First-principles data

Crystal; Symmetry; System; experiment; Method; Remark; Result
trigonal Sn2GeSTe2; P3m1, #156; (11-20) face, film 6.3 angstroms in thickness; -; HSE06; -; electron affinity χ 4.02 eV
tetragonal InSc2YN4; I-4m2, #119; substitutional zirconium impurity at the scandium site (site 2 of 2), 1 of 8 replaced; -; PBE; -; "unit cell dimension a 4.672 Å; c-axis length 9.344 Å; mean distance between the dopant and its 6 nearest neighbours 2.268 Å; volume change per atom 0.492 %"
CoFe; Cmmm; (100) surface, 8.4 Å film; -; PBEsol; -; max. atomic spin moment ms 2.867 μB
tetragonal AgAl; P4/mmm, #123; -; -; LDA; -; c-axis resistivity–mean free path product 8.142 10⁻¹⁶ Ω m²
scheelite-type PbWO4; I41/a; -; formation enthalpy -1121.3 kJ/mol (tetragonal, 298 K); PBE; -; E_f -1.96 eV atom⁻¹
monoclinic Sn2Sb2Se5; Cm, #8; (0 1 0) face, film 11.8 angstroms in thickness; -; r²SCAN; doubtful: it includes the strain energy of another functional's geometry; surface formation energy 0.07 J/m^2
tetragonal NbTiO4; I-4m2, #119; (1 0 0) face, film 3.9 angstroms in thickness; -; PBEsol; -; electron work function 3.98 eV
tetragonal CuNiCo; I4mm, #107; (1 1 0) face, film 3.5 angstroms in thickness; -; PBEsol; -; surface formation energy 2.41 J/m^2
cubic CoMoSi; F-43m, #216; substitutional vanadium impurity at the molybdenum site, 1 of 8 replaced; -; PET-OMat-S (machine-learned potential); -; substitution energy E_sub -1.21 eV
C38-type manganese aluminum germanide; -; (1 0 0) face, film 3.8 angstroms in thickness; -; PBEsol; -; "electronic density of states near the Fermi level (within about 0.2 eV) 0.855 states/eV per atom; near-EF spin polarization -34.62 %; max. atomic spin moment ms 2.850 μB"
trigonal Ni2PdPtSi2; P3m1, #156; (11-20) face, film 5.8 angstroms in thickness; -; LDA; -; surface formation energy 1.97 J/m^2
HfSrSe6; -; sheet; -; MS2; doubtful; electron work function 5.76 eV